Computed values

With G₀W₀@PBEsol, we obtain for orthorhombic CaYZn4 intermetallic (Immm) (start: PBEsol) a lifetime of electrons at 2 eV by G0W0 from PBEsol of 4.2 fs, an inelastic mean free path of electrons at 2 eV by G0W0 from PBEsol of 2.0 nm, a lifetime of holes at 2 eV by G0W0 from PBEsol of 2.6 fs, an inelastic mean free path of holes at 2 eV by G0W0 from PBEsol of 2.0 nm and an inelastic mean free path of electrons at 5 eV by G0W0 from PBEsol of 0.8 nm.